- Y15AuO24 [#148]: r2SCAN+D3(BJ) largest spin moment on one atom 0.880 μB
- A15 Nb3Au: HSE calculated band gap 0.0 eV; vs observed: band gap = 0 eV (A15, a metal, no gap)
- BaLa2Co(11-20) surface [#164], 6.1 Å film: GGA-PBEsol (remark: doubtful: this method may have relaxed the cell to another structure than the given one) density of states within about 0.2 eV of the Fermi level 1.344 states/eV per atom
- TiNb2Mo3 [#35]: HSE (remark: doubtful: it includes the strain energy of another functional's geometry) energy of formation 0.0 eV/atom
- Ta4W5 [P-3m1], (10-10) surface, 3.9 Å film: HSE work function 4.2 eV
- Ni2AuCuSn4 [#164], cadmium-for-tin substitution (next to 3 Cu and 3 Ni), 1 in 16: HSE substitution energy 0.6 eV
- SrNi4SbAs2 [P4/mmm], neutral As-on-Ni antisite, 32-atom cell, from the pure elements: HSE (remark: doubtful: it includes the strain energy of another functional's geometry) defect formation energy 0.2 eV
- CaHf2Ir2 [#69]: SevenNet-0 (machine-learned potential) volume 22 Å³/atom